Calculated properties

Compound	Space group	Functional	Remark	Bulk modulus [GPa]
CsK₃Au₂BiSb	#6	DFT (PBEsol)	-	17
BeZn₄Te₅	#160	PET-OMAD-S (machine-learned potential)	-	50
Zr₂CrFe₃	#166	DFT (PBEsol)	not the ground state	193
LaAgNiZn	#160	HSE12s	-	70